compound	space group	case	theory	remark	DOS within ~0.4 eV of EF [states/eV per atom]
L12 TiPd3	-	Na atom occupying a Ti lattice site, dopant: Na, 25%	HSE	doubtful: the average over energy may be far from the value at the Fermi level itself, and can even change the other way	0.484
monoclinic Cd4HgO5	C2/m	Cl atom occupying an O lattice site (next to 6 Cd), 1/15 substitution	HSE	-	0.039
rhombohedral In3Sn3Se8	R-3m	-	SCAN+rVV10	-	0.375
ZrTa2Pt2Se10	P3m1	Bi substituting for Pt (site 2 of 2), 1 in 6	r2SCAN+D3(BJ)-ATM+SOC	-	0.337